Computed values

r²SCAN+rVV10 run on Ta₂O₅ (amorphous), reaction Ta-O + H2S → Ta-SH + H-O of one molecule with one Ta-O bond, in the transition-state structure for one 1.84 Å bond of the attacked TaO6 unit, selected for a low-energy TS, the leaving O bridging 2 Ta at an angle of 141° (remark: a learned potential made the glass; other bonds change too; the attacked bond doesn't fully break; a higher saddle may lie on the way) finished: net Bader charge of the tantalum atom under attack = 3.00 e, net Bader charge on the departing O = -1.28 e, Bader charge of the sulfur from the molecule = -0.42 e, Bader charge on the transferred H atom = 0.64 e